Computed values

| Compound | Space group | System | Theory | Remark | Result |
|---|---|---|---|---|---|
| reaction Ti(CH3CH(CH3)O)4* → Ti(CH3CH(CH3)O)3(CH3C(CH3)O)* + H* on Si-terminated C54-TiSi2(111) precovered with 17.6 Ti per nm² | - | slab area 1.82 × 10⁻¹⁴ cm² per cell | optB88-vdW//rev-vdW-DF2 | the same calculation in rev-vdW-DF2 missed its lab check on clean surfaces' barriers; the surface itself rearranges; only an estimate, as no saddle converged | TS energy vs. gas-phase reactant -5.12 eV; coverage-induced shift of the transition-state energy from its clean-surface value, both relative to the gas phase -4.18 eV |
| quartz (silica) | P3_221 | pair made of Zr at the Si position and a Si monovacancy (Zr(Si)–V(Si)), most favourable atomic arrangement for each defect charge | DD-r2SCAN | not checked against measurements | P_min (q = 0), lowest principal value of the elastic dipole tensor Pij (P > 0 for expansion) -6.5 eV; intermediate eigenvalue of the elastic dipole tensor in charge state 0 (positive for lattice expansion) 3.0 eV; maximum eigenvalue of the elastic dipole tensor Pij for q = 0 (positive = expansive) 4.4 eV |
| amorphous In-Ga-Zn oxide (In:Ga:Zn = 2:3:1) | - | Ga atom (bonded to 5 O; 2.50 Å from the defect) at an O vacancy with one H 6.0 Å away (charge -1; as H on metal; the missing O was bonded to 1 In and 2 Ga; the metals nearest to the vacant site are In at 2.0 Å, Zn at 2.3 Å, Ga at 2.5 Å, Ga at 3.0 Å and In at 3.1 Å) | LAK on r2SCAN geometries | such values missed their lab check; a learned potential made the glass; it may ionize in a larger cell; metals trap two of the electrons, and in HSE06 such forms are almost never as stable as charge +1 | ⁷¹Ga QCC (C_Q) 14.8 MHz |
| Ru | P63/mmc | free-standing 0.68 nm thick (11-20) film, 5 atomic layers, with 5 O atoms/nm² adsorbed in an ordered layer on the top face | DFT (r2SCAN) | magnetic here, unlike the bulk, perhaps spuriously | optimized spacing between layers 1 and 2, counted from the top surface 1.201 angstrom; optimized spacing between layers 2 and 3, counted from the top surface 1.405 angstrom; optimized spacing between layers 3 and 4, counted from the top surface 1.341 angstrom |
| diamond cubic silicon | - | pair made of substitutional Bi and substitutional Se (Bi(Si)–Se(Si)), charge 0, spin 1/2, about C3v symmetry, nucleus: Si with 4 Si at 2.35 to 2.36 Å, 3.85 Å from the atom with the most spin, mean of 3 alike | hybrid DFT (HSE06) | probably depends on the cell's size; the isotropic part lacks core polarization | isotropic part of the ²⁹Si hyperfine tensor -13.5 MHz; anisotropic ²⁹Si hyperfine constant b (A∥ = a + 2b) -0.78 MHz |
| reaction 11 W(s) + W(C6H6)2(g) → 12 WC(s) + 6 H2(g) | - | - | r2SCAN+rVV10//rev-vdW-DF2 | this method missed its lab check, putting depositions too far uphill | electronic reaction energy ΔEr -8.09 eV; Gibbs reaction energy at 200 °C, all gases at 1 bar each -11.89 eV; Gibbs reaction energy at 300 °C, all gases at 1 bar each -12.38 eV; Gibbs reaction energy at 400 °C, all gases at 1 bar each -12.86 eV |
| HfO2 | Pca21 | C on O's site next to N on O's site, charge 0, spin 1/2, on the O site with 4 Hf at a mean 2.18 Å and the O site with 4 Hf at a mean 2.18 Å, about C1 symmetry, nucleus: Hf with 6 O at 2.07 to 2.22 Å and 1 C at 2.37 Å, 2.37 Å from the atom with the most spin | DD-PBE0 on HSE06 geometries | the electron may be partly the host's own; the isotropic part lacks core polarization | A_iso(¹⁷⁷Hf) 71.5 MHz; ¹⁷⁷Hf dipolar HFC A_dip (A∥ = A_iso + 2A_dip) 5.97 MHz |
| m-zirconia | - | pair made of Al at the Zr position and N at the O position (Al(Zr)–N(O)), charge +3, spin 1/2, on the O site with 3 Zr at a mean 2.09 Å, about C1 symmetry, nucleus: Al with 4 O at 1.81 to 1.89 Å and 1 N at 1.92 Å, part of the defect, 1.92 Å from the atom with the most spin | r2SCAN on HSE06 geometries | the isotropic part lacks core polarization | ²⁷Al Fermi contact coupling A_iso 16.0 MHz; ²⁷Al dipolar hyperfine coupling b (A∥ = a_iso + 2b) 3.71 MHz |